DFT results

Q: What does GGA-PBEsol give for CSi₄ (space group C2/m)?
A: The DOS near EF (about ±0.2 eV) is 0.103 states/eV per atom, the Voigt–Reuss–Hill shear modulus is 71.27 GPa, the E_VRH is 177.7 GPa, the polycrystalline Poisson's ratio ν (Hill average) is 0.246, the theoretical Vickers hardness (Hv, empirical model) is 10.76 GPa and the aggregate compressional wave velocity VP is 8.954 km s⁻¹.

Q: What does GGA-PBEsol give for MoSi₄C₅ (space group P3m1) (+2.4% uniaxial strain along [11-20], other dimensions held)?
A: The DOS near EF (about ±0.2 eV) is 0.158 states/eV per atom, the ΔE vs. the undeformed cell is 7.493 meV per atom and the uniaxial stress σ (positive in tension) is 9.924 GPa.

Task: estimate the GGA-PBEsol result for KHg2 (space group Imma) (+2.4% uniaxial strain along [100]).
Answer: DOS near EF (about ±0.2 eV) 0.533 states/eV per atom

Task: estimate the GGA-PBE result for PbGe₇ (space group P3m1).
Answer: DOS near EF (about ±0.2 eV) 0.121 states/eV per atom

Q: What does GGA-PBE give for A15 GaV₃ (space group Pm-3n) (+3.38% shear strain between [110] and [001])?
A: The DOS near EF (about ±0.2 eV) is 1.747 states/eV per atom.

Task: estimate the GGA-PBE result for layered perovskite MoSr₂O₄ (at 2 GPa).
Answer: DOS near EF (about ±0.2 eV) 0.344 states/eV per atom

Task: estimate the GGA-PBEsol result for L10 GaTi (+1.2% biaxial strain in the (001) plane).
Answer: DOS near EF (about ±0.2 eV) 0.719 states/eV per atom, average Fermi velocity 4.195 10⁵ m/s and ΔE vs. the undeformed cell 2.440 meV per atom

Q: What does r2SCAN meta-GGA give for CoMnSc (space group Imma) (+1.12% shear strain between [010] and [001]) (remark: not the ground state)?
A: The DOS near EF (about ±0.2 eV) is 0.797 states/eV per atom, the spin polarisation near the Fermi level is -22.42 % and the largest single-site spin moment (m_max) is 1.886 μB.

Task: estimate the BLYP result for Cr3Si-type Mo₃Si.
Answer: DOS near EF (about ±0.2 eV) 0.463 states/eV per atom

Task: estimate the RPBE result for Li₆CSe (space group P-6m2) (at 9 GPa).
Answer: DOS near EF (about ±0.2 eV) 0.103 states/eV per atom

Q: What does GGA-PBEsol give for ZnMnO₂ (space group I4₁/amd)?
A: The DOS near EF (about ±0.2 eV) is 0.091 states/eV per atom, the spin polarisation near the Fermi level is 37.93 % and the largest single-site spin moment (m_max) is 4.503 μB.

Q: What does DFT-LDA give for FeCd₂ClBr₅ (space group P3m1)?
A: The DOS near EF (about ±0.2 eV) is 0.519 states/eV per atom, the spin polarisation near the Fermi level is -100 % and the largest single-site spin moment (m_max) is 3.504 μB.